DFT results

Formula	System	Method	Remark	Result
aluminum nitride	vacancy–vacancy complex (VAl–VN), charge +3, spin 3/2, about Cs symmetry, nucleus: Al with 4 N at 1.87 to 1.89 Å, 1.89 Å from the atom with the most spin, mean of 2 alike, the lower in isotropic coupling's size of 2 such	PBEsol on HSE06 geometries	a state with opposed spins is lower; the ground state is unsure	²⁷Al quadrupolar coupling constant 2.96 MHz; Voronoi spin population of the atom 0.002 electrons
bare W(110)	Mo(C6H6)2 adsorbed, 1.13 nm² cell	optB88-vdW//r2SCAN+rVV10	not checked against measurements; a structure isn't fully relaxed; crowded by its periodic images; the adsorbed molecule has a nearly broken bond	adsorption energy of the intact molecule, negative when bound -4.10 eV
Cu2O(100) with a bridging OH density of 5.6 nm⁻², as a model of the native oxide on Cu	bis(ethylcyclopentadienyl)ruthenium adsorbed on a full inhibitor layer of butylphosphonic acid (bound by BuPO3H2 + OH* → PC4H10O3* + H2O; 5.6 per nm²), less one molecule per cell,, 1.43 nm² surface unit cell	r2SCAN+rVV10	not checked against measurements; the reference layer relaxed to a lower form	adsorption energy of the intact molecule, negative when bound -0.73 eV
gas-phase dissociative ionization e⁻ + TaCl2(OEt) → TaCl2⁺ + OEt + 2 e⁻	-	ωB97M-V//ωB97X-D3(BJ)	not checked against measurements; spin-contaminated; a structure keeps a stray imaginary mode	thermochemical onset at 0 K 12.87 eV
bare NiAl(110) surface	surface Al atom (bonded to 6 Ni and 4 Al, and to C of the adsorbate; level with the adsorbate-free surface's top heavy atom) beside reacted CF (split into C (on Al and Ni) and F (on Al)), areal coverage of 1.08 per square nanometer	r2SCAN ΔSCF on r2SCAN+rVV10 geometries	its lab check passed, but had no case like this; its calibration, in a metal, may not carry over; other products may be lower	E_B(Al 2p3/2) (E_F = 0, calibrated to one experimental line) 72.59 eV
amorphous HfO2 surface with an OH density of 6.7 nm⁻²	reaction MoCl5 → MoCl4* + Cl* at a full inhibitor layer of aniline (bound by aniline + OH* → C6H6N* + H2O; 4.2 per nm²), less one molecule per cell,, 1.19 nm² slab cell, gas phase at 10 Pa	transition-state theory on HSE06-D3(BJ)//r2SCAN+rVV10	not checked against measurements; from a constrained structure, not a true saddle; in the adsorbed product the ligand only bridges to the surface; one patch of a glass that a learned potential made; the product can fall back, so it assumes a further step that takes 1 s; with estimated vibrations	lg(r_net / s⁻¹) per site, competing pathways excluded, T = 250 °C -3.8; lg(r_net / s⁻¹) per site, competing pathways excluded, T = 400 °C -3.4; lg(r_net / s⁻¹) per site, competing pathways excluded, T = 550 °C -5.2
gas-phase reaction SnCl3(NSi2H6) → SnCl3 + NSi2H6	NSi2H6: disilylamido	r2SCAN-D4//PBE0-D3(BJ)	not checked against measurements	enthalpy of bond dissociation at 298 K 292.6 kJ mol⁻¹
polar AbA BcB configuration of parallel bilayer WSe2	P = 4 GPa along the layer normal, ABC notation starting at the bottom, uppercase for anion sites	HSE06 on r2SCAN+rVV10 geometries	not checked against measurements	energy of the valence band top at the Gamma point measured from the vacuum level above -5.186 eV; fraction of the VBM state localized on layer 1 from the bottom 46 %; fraction of the VBM state localized on layer 2 from the bottom 54 %; conduction band edge at K with respect to the vacuum level above the slab -3.607 eV; fraction of the CBM probability density in layer 1 from the bottom 100 %; fraction of the CBM probability density in layer 2 from the bottom 0.00 %
H-covered 4H-SiC(000-1) with bilayer steps, apart from the reacting sites	reaction C2H4(g) → C2H4* (addition to dangling bonds; one C atom bonds to each site) at two neighbouring atoms of a step's edge (bare Si and bare Si), surface cell area 2.62 nm²	rev-vdW-DF2//r2SCAN+rVV10	not checked against measurements; a structure isn't fully relaxed; its electronic state is in doubt	energy change on going from the separated reactants to the product -3.43 eV
bare TiN(100) surface	bis(cyclopentadienyl)ruthenium adsorbed on a full inhibitor layer of butanal (bound by butanal → C4H7O* + ½ H2; 5.6 per nm²), less one molecule per cell,, 1.78 nm² surface unit cell	transition-state theory on optB88-vdW//r2SCAN+rVV10	not checked against measurements; with estimated vibrations	Arrhenius activation energy of molecular desorption at 250 °C 0.64 eV; 150 °C rate constant for desorption as the intact molecule, as log10(k/s⁻¹) 8.6; 250 °C rate constant for desorption as the intact molecule, as log10(k/s⁻¹) 10.1; 350 °C rate constant for desorption as the intact molecule, as log10(k/s⁻¹) 11.1
gaseous BCl2(NiPr2)	-	PBE0-D3(BJ)	-	d(B-Cl), centre to ligand 1.777 Å; d(B-N), centre to ligand 1.388 Å; q_IAO of the central B 0.20 e; central-atom B charge from Bader charge analysis 2.11 e
amorphous SiO2 surface with an OH density of 4.1 nm⁻²	full inhibitor layer of HCOOH (bound by HCOOH + OH* → CHO2* + H2O), grafting density 4.1 molecules/nm², 1.45 nm² simulation cell	optB88-vdW//r2SCAN+rVV10	r2SCAN+rVV10 missed its lab check on layers' densities and losses; one patch of a glass that a learned potential made; the full layer is unfavourable at 200 °C and 100 Pa; the slab has a lower form	mean reaction energy, ΔE_rxn, per molecule 0.22 eV; reaction energy for re-adsorption of the most weakly bound molecule 0.34 eV
a free-standing (011) film of 8 cation layers cut from polar orthorhombic (Pca21) Hf0.5Zr0.5O2	polar axis c, Hf and Zr in alternate planes, with 3 HCl taken up on each face per 37 Å² cell	one-shot HSE06 on r2SCAN+rVV10 orbitals and geometries	not checked against measurements; it may have no barrier to the lower form; some molecules are loosely bound and turn easily; sensitive to the arrangement of H; only metastable; the k-mesh can miss a band edge	χ (bulk CBM, P⁺ surface) 2.73 eV; E_vac − E_CBM(bulk) at the negative polar face 4.93 eV
gaseous Ir(Me-amd)3	Me-amd: N,N'-dimethylacetamidinato	ωB97M-V//PBE0-D3(BJ)	-	ground-state multiplicity 1
amorphous TiO2 surface with an OH density of 4.1 nm⁻²	reaction Ru(tmm)(CO)3 → Ru(tmm)(CO)2* + CO (Ru(tmm)(CO)3 = tricarbonyl(trimethylenemethane)ruthenium) at a full inhibitor layer of 3-hexyne (bound by hexyne + H* → C6H11*; 2.7 per nm²), less one molecule per cell,, 1.46 nm² slab cell, gas phase at 10 Pa	transition-state theory on optB88-vdW//r2SCAN+rVV10	not checked against measurements; an unconfirmed saddle; one patch of a glass that a learned potential made; the separated products may be too high; with estimated vibrations	lg(r_net / s⁻¹) per site, competing pathways excluded, T = 150 °C -9.8; lg(r_net / s⁻¹) per site, competing pathways excluded, T = 250 °C -8.1; lg(r_net / s⁻¹) per site, competing pathways excluded, T = 350 °C -6.9
a-In–Ga–Zn–O with cation ratio In:Ga:Zn = 1:1:2	Ga atom (neighbours O at 1.83, 1.85 and 1.86 Å; H at 1.63 Å; nearest metal Ga at 3.02 Å; 1.63 Å from the defect) at an O vacancy holding two H (charge +1; as two H on metals; the missing O was bonded to 1 Ga and 2 Zn; nearest metals Ga at 1.9 Å, Zn at 2.0 Å, Zn at 2.2 Å, Zn at 3.2 Å and Ga at 3.3 Å)	HSE06 on r2SCAN geometries	a learned potential made the glass; the structure isn't a minimum in HSE06; this form is never the stable one in HSE06	s-orbital spin population in the atom's PAW sphere 0.002 electrons; atomic p spin population (PAW sphere) 0.006 electrons; d-orbital spin population in the atom's PAW sphere 0.002 electrons
zinc oxide	Cu–vacancy complex (CuZn–VO), lowest-energy structure taken separately for each charge	DD-r2SCAN	not checked against measurements	lowest of the three principal elastic dipole components, charge -1, Fermi level pinned to the VBM (positive = lattice dilation) -12.7 eV; intermediate principal double-force moment of the defect (elastic dipole, positive = expansive), charge -1, Fermi level at the top of the valence band -11.3 eV; P_max(q = -1, E_F = E_VBM), largest eigenvalue of the elastic dipole tensor (positive = expansion) -9.4 eV
a-In–Ga–Zn–O with cation ratio In:Ga:Zn = 3:1:1	O atom (of a hydroxyl; neighbours Zn at 2.11 Å (which has 4 O), In at 2.26 Å (6 O), In at 2.28 Å (5 O); H at 0.977 Å; 0.98 Å from the defect) at interstitial H (charge +1; as a hydroxyl; nearest metals In at 2.6 Å, In at 2.7 Å, Zn at 2.9 Å, In at 2.9 Å and In at 3.1 Å)	r2SCAN ΔSCF	a learned potential made the glass; without the cell's charged background, about 0.2 eV higher per unit of positive charge	O 1s BE shift vs. mean O BE of the defect-free film 1.76 eV
amorphous Si3N4 with surface densities of 4.3 NH2 and 4.3 NH per nm²	reaction [C2H3O2]* + RuCp2 → C5H5* + [C2H3O2]Ru(C5H5) (RuCp2 = bis(cyclopentadienyl)ruthenium) at a full inhibitor layer of acetic acid (bound by AcOH + NH2* → C2H3O2* + NH3; 4.3 per nm²), 1.16 nm² surface unit cell	r2SCAN+rVV10	not checked against measurements; from a constrained structure, not a true saddle; its edge-sharing tetrahedra may be unusually reactive; one patch of a glass that a learned potential made; the slab has a lower form	saddle-point energy relative to the isolated reactants 4.09 eV; energy barrier with respect to the adsorbed state 4.86 eV
pristine Co(0001)	Cl atom (bonded to Hf, and to 2 Co of the surface; one of 2 alike) of intact adsorbed HfCl4, areal coverage of 1.19 per square nanometer	PBEsol ΔSCF on r2SCAN+rVV10 geometries	its lab check passed, but had no case like this	E_B(Cl 2p3/2) (E_F = 0, calibrated to one experimental line) 198.92 eV
the gas-phase dissociative ionization e⁻ + IrCp(CO)(PH3) → IrCp(PH3) + CO⁺ + 2 e⁻	-	ωB97M-V//ωB97X-D3(BJ)	not checked against measurements	thermochemical onset at 0 K 17.09 eV
the gas-phase oxidative addition Ru(Me-amd)2(CO) + NH3 → RuH(Me-amd)2(NH2)(CO)	Me-amd: N,N'-dimethylacetamidinate	transition-state theory with Eckart tunneling on PW6B95-D3(BJ)//ωB97X-D3(BJ)	the same calculation in ωB97M-V missed its lab check on rates; may be far slower at low pressure	base-10 logarithm of the limiting high-pressure rate constant k_∞ in cm³ molecule⁻¹ s⁻¹ at 100 °C -28.8; base-10 logarithm of the limiting high-pressure rate constant k_∞ in cm³ molecule⁻¹ s⁻¹ at 200 °C -25.7; base-10 logarithm of the limiting high-pressure rate constant k_∞ in cm³ molecule⁻¹ s⁻¹ at 300 °C -23.6; base-10 logarithm of the limiting high-pressure rate constant k_∞ in cm³ molecule⁻¹ s⁻¹ at 400 °C -22.1
wet-etch step in which aqueous HF2⁻ and NH4⁺ together break the Si-Ge bond of the SiGe model SiH2(GeH3)-GeH3	microsolvated by 3 additional H2O, c(preassociated etchant) = 1 mol/L, associative path	ωB97M-V/C-PCM//B3LYP-D4	this method missed its lab check; rough, as its top isn't a saddle; ωB97M-V's barriers for Ge and SiGe are far above those from measured etch rates	Gibbs free energy of activation ΔG‡ at 25 °C for the greatest climb from the reactants or any previously reached minimum 93.0 kJ mol⁻¹; base-10 logarithm of the per-bond Eyring rate in s⁻¹ at 25 °C and a pre-associated etchant concentration of 1 mol L⁻¹ -3.5
the reaction Ru(PhEt)(chd)* → Ru(PhEt)* + chd* on Ru(10-15)	PhEt: ethylbenzene, chd: 1,3-cyclohexadiene	harmonic transition-state theory on RPBE//rev-vdW-DF2	-	log10 of the site-normalized backward rate constant in s⁻¹ at unit coverages, 300 °C -0.2; log10 of the reaction probability per gas-surface collision at 300 °C 0.0